| Crystal | Space group | Functional | Bulk modulus [GPa] |
|---|---|---|---|
| Cd₃SeTe₂ | Imm2, no. 44 | PBE | 38 |
| Y2Sc3GaN6 | P3m1 | SevenNet-l3i5 (machine-learned potential) | 181 |